Q: What does r2SCAN meta-GGA give for the (22-43) face of CrSi2-type Ge₂Nb?
A: The work function Φ is 4.4 eV.

Q: What does r2SCAN meta-GGA give for the (210) face of ordered W₀.₅Mo₀.₅Tc [Fm-3m]?
A: The work function Φ is 4.3 eV.

Q: What does r2SCAN meta-GGA give for the (10-14) face of Mo₄Nb₃ [R-3m]?
A: The work function Φ is 4.2 eV.

Q: What does r2SCAN meta-GGA give for the (102) face of Nb₃W [Pmma]?
A: The work function Φ is 3.5 eV.

Q: What does r2SCAN meta-GGA give for the (11-20) surface of CaPd5 [P6/mmm]?
A: The work function Φ is 4.4 eV.

Q: What does r2SCAN meta-GGA give for the (023) face of C₂Mo₂Ti [Cmcm]?
A: The work function Φ is 4.3 eV.

Task: estimate the GGA-PBEsol result for the (11-22) face of Hf₂RhSb₃Ti₃ [P6₃/mcm].
Answer: work function Φ 4.0 eV

Q: What does r2SCAN meta-GGA give for the (110) surface of Nb6IrAl [Pm-3]?
A: The work function Φ is 4.0 eV.

Task: estimate the r2SCAN meta-GGA result for the (101) surface of Ir3Ge [I4/mcm].
Answer: work function Φ 5.0 eV

Task: estimate the r2SCAN meta-GGA result for the (102) face of Ag₄Au₅Fe₂Ir [P4/mmm].
Answer: work function Φ 4.5 eV

Q: What does GGA-PBEsol give for the (211) surface of L12 PdCu3 [Pm-3m]?
A: The work function Φ is 4.7 eV.

Task: estimate the r2SCAN meta-GGA result for the (20-21) face of GeRuTi [P-62m].
Answer: work function Φ 4.3 eV